[r2SCAN] the hcp Ru(0001) / 7 atomic planes of N-terminated rock-salt TaN(111) / hcp Ru(0001) junction, listed from the bottom up, matched at 4:3:4 surface cells, strained by up to 0.3%, each crystal's close-packed rows turned from the last one's by 30° then 30° (remark: an idealized interface; a layer is distorted or partly rebuilt): TaN/upper Ru interfacial interlayer spacing = 2.82 Å, minimum N–Ru separation across the TaN/upper Ru interface = 3.28 Å